Simulation summary

## hexagonal ScGaO3 (P6_3cm)
the study of doping limits (r²SCAN, against HSE06's band edges) results
n-type doping limit below the conduction band minimum: 0.21 eV
VBM-referenced Fermi energy at the hole-doping limit: 1.31 eV

## orthorhombic Zn2AlO2N (Cmc2_1)
the study of doping limits (r²SCAN, against HSE06's band edges) results
n-type doping limit below the conduction band minimum: 0.30 eV
VBM-referenced Fermi energy at the hole-doping limit: 1.93 eV